Bi2Se (No. 164) by PBE+D3(BJ) → enthalpy of formation -0.18 eV/atom
TiHfSr2O6 (No. 123) by DFT-r2SCAN (remark: doubtful: it includes the strain energy of another functional's geometry) → enthalpy of formation -3.59 eV/atom
InGa2N3 (P3m1) by DFT-r2SCAN → enthalpy of formation -0.39 eV/atom
Cd2SSe (Cm), Cm order with 50% unlike pairs by DFT-PBE → enthalpy of formation -0.62 eV/atom
Cu2Ni (No. 139) by DFT-PBEsol → enthalpy of formation 0.01 eV/atom
Sn2CaBaO6 (No. 123) by DFT-PBE → enthalpy of formation -2.10 eV/atom
As2Sb2SeTe5 (Pm) by PBE+D3(BJ) → enthalpy of formation -0.07 eV/atom
HgCo4Mn2Ge (No. 166) by SevenNet-l3i5 (machine-learned potential) → enthalpy of formation 0.01 eV/atom
Ag5NBr2 (No. 166) by DFT-PBEsol → enthalpy of formation 0.32 eV/atom
SnAgCa2 (No. 38) by LAK (remark: doubtful: it includes the strain energy of another functional's geometry) → enthalpy of formation -0.36 eV/atom
In2Ga2N3F3 (R3) by DFT-r2SCAN (remark: doubtful: it includes the strain energy of another functional's geometry) → enthalpy of formation -1.19 eV/atom
Heusler SnCuNi2 by DFT-PBE → enthalpy of formation -0.09 eV/atom
Co2Ru (No. 164) by DFT-PBEsol (remark: not the ground state) → enthalpy of formation 0.19 eV/atom
WNbO4 (No. 65) by DFT (LDA) (remark: doubtful: it includes the strain energy of another functional's geometry) → enthalpy of formation -2.60 eV/atom
SnTiSr2O6 (No. 87) by DFT-PBE → enthalpy of formation -2.68 eV/atom
AlGaZr4C2 (No. 187) by DFT-PBEsol → enthalpy of formation -0.76 eV/atom